When a (11-20)-oriented hcp tin surface (8.4 Å film) is calculated with rVV10, the work function is 4.18 eV. Experimentally, Sn (β, tetragonal, I41/amd) has a work function of 4.38 eV (photoelectric). We ran DFT (r2SCAN) on Na_{Ca} in CaLaAl2Si2 [P-3m1, no. 164] (1 in 4) and found that its density of states within about 0.4 eV of the Fermi level is 0.410 states/eV per atom. When a neutral Au-on-In antisite in Ca3AuIn3Ge2 [P31m] (27-atom cell, from the pure elements) is calculated with DFT-PBEsol, the formation energy is -0.17 eV. We ran hybrid DFT (HSE06) on a neutral Rh-on-La antisite in La2Rh3Co2B4 [Fmmm] (33-atom cell, from the pure elements) (remark: doubtful: it includes the strain energy of another functional's geometry) and found that its formation energy is 1.50 eV. We ran r2SCAN+rVV10 on Pt_{As} (q = 0) in LaPtAs [P6_3/mmc, no. 194] (36-atom cell, from the pure elements) and found that its formation energy is 1.42 eV. When Te_{I} in Na2TcI6 [R-3, no. 148] (1 in 24) is calculated with DFT (LDA), the density of states within about 0.4 eV of the Fermi level is 0.748 states/eV per atom. When V_{Au} (q = 0) (site 4 of 4) in Au9AgIn2 [P4/mmm, no. 123] (24-atom cell, from the pure elements) is calculated with MACE-MPA-0 (machine-learned potential), the formation energy is 0.34 eV. When NiBiTe [P3m1] is calculated with SevenNet-l3i5 (machine-learned potential), the shear modulus (Hill average) is 10.60 GPa, the Young's modulus (Hill average) is 29.31 GPa, the elastic constant C11 is 68.58 GPa, the elastic constant C12 is 34.91 GPa, the elastic constant C13 is 33.59 GPa and the elastic constant C33 is 45.19 GPa. When Ba_{i} (q = 0) in Ba3Cr2S6 [R-3c, no. 167] (44-atom cell) is calculated with DFT (r2SCAN) (remark: not the ground state), the net spin moment of the cell is 26 μB and the largest spin moment on one atom is 3.474 μB. When Ga substituting for Cd (site 1 of 3) in Cd4S3Se [Pmn21] (1 in 16) is calculated with DFT-PBEsol, the substitution energy is 0.73 eV. When a neutral S-on-Se antisite (site 3 of 3) in In8Te3Se3S2 [Pm] (32-atom cell, from the pure elements) is calculated with SevenNet-l3i5+D3(BJ) (machine-learned potential), the formation energy is -0.23 eV. We ran DFT (r2SCAN) on TbNi2Si2 [I4/mmm] (remark: doubtful: it includes the strain energy of another functional's geometry) and found that its formation energy is -0.84 eV per atom. When Hf5Fe4Ga [P4/mmm, no. 123] is calculated with DFT-PBEsol, the lattice constant a is 3.119 Å, the lattice constant c is 15.93 Å, the density is 12.71 g/cm³, the mean distance to the nearest neighbour is 2.695 Å and the shortest distance between two atoms is 2.661 Å. We ran DFT (r2SCAN) on Au substituting for Pd in Fe12PtPd3 [Im-3m] (1 in 6) (remark: doubtful: it includes the strain energy of another functional's geometry) and found that its substitution energy is 0.33 eV. We ran hybrid DFT (HSE06) on a sheet of MnAs2F12 [P-1] (1 layer) and found that its magnetic moment is 0.33 μB per atom. We ran MACE-MPA-0 (machine-learned potential) on Fe8Ga [I4/mmm, no. 139] (remark: without LO-TO splitting) and found that its highest zone-center phonon is 246 cm⁻¹. We ran TASK on Te_{Se} in a sheet of Ta2BSe2 (1 in 14) (remark: doubtful) and found that its work function is 5.12 eV. When V_{Zn} (q = 0) (next to 3 Cu and 5 Zn) in La3Cu4Zn7 [C2/m, no. 12] (28-atom cell, from the pure elements) is calculated with DFT-PBEsol (remark: doubtful: it relaxed to a cell whose proportions differ from the given one's by over 8%), the formation energy is 1.42 eV. We ran DFT (r2SCAN) on a (100)-oriented MgLaGa2Al surface [I-4m2, no. 119] (8.6 Å film) and found that its density of states within about 0.2 eV of the Fermi level is 0.534 states/eV per atom. When As substituting for P in Nb5B2P [Fmmm] (1 in 4) is calculated with DFT (r2SCAN), the lattice constant a is 8.797 Å, the lattice constant b is 8.798 Å, the lattice constant c is 11.56 Å, the mean distance from the doped site to its 10 nearest neighbours is 2.716 Å and the change in volume per atom is 0.769 %. When V_{In} (q = 0) (site 2 of 3) in ordered In0.75Al0.25N [Pmn2_1, no. 31] (32-atom cell, from the pure elements) is calculated with r2SCAN+D4, the formation energy is 6.22 eV. When the (110) surface of gallium tantalate (GaTaO4) [Pnc2, no. 30] (8.5 Å film) is calculated with DFT (r2SCAN), the ionization energy is 8.66 eV. When Zr2V3Al [R-3m] is calculated with PET-OMAD-S (machine-learned potential), the shear modulus (Hill average) is 36.07 GPa, the Young's modulus (Hill average) is 98.68 GPa, the elastic constant C11 is 170.3 GPa, the elastic constant C12 is 126.1 GPa, the elastic constant C13 is 81.00 GPa and the elastic constant C33 is 204.7 GPa. We ran DFT (LDA) on Sb_{Ru} (site 1 of 2) in 9R-barium ruthenate (1 in 6) and found that its density of states within about 0.4 eV of the Fermi level is 0.526 states/eV per atom.